First-principles data

When BiLiSb2 (P4/nmm) is calculated with r2SCAN+rVV10, the total magnetic moment per atom is 0.00 Bohr magnetons per atom.
We ran r2SCAN+rVV10 on Hf4CNCl4 (P2/m) and found that its total magnetic moment per atom is 0.00 Bohr magnetons per atom.